formula; symmetry; system; method; mean N 1s core-electron binding energy (CEBE) neglecting final-state effects [eV]; range of initial-state N 1s binding energies across sites [eV]
(C₂HN₃Cl₂)(Cl₂); P1̄; element: N; r2SCAN, initial state alone; 396.36; 1.58